Calculations on the (110) surface of Pb2SSe (space group P4/mmm) (9.0 Å film) with r2SCAN meta-GGA yield an electron affinity of 3.51 eV.
Calculations on a free-standing 2D crystal of Sb₂Se₂Te (space group R3̄m) (thickness of 2 layers) with PBE+D3(BJ) yield an average nearest-neighbor distance of 2.871 Å, a z_max − z_min of the atomic positions of 16.73 Å and an average layer spacing d_avg of 9.583 Å.